DFT results

At the DD-r²SCANH level, monoclinic Al2MgCaLi2N4 (#14) shows a DD-r2SCANH minimum direct gap minus fundamental gap of 0.03 eV.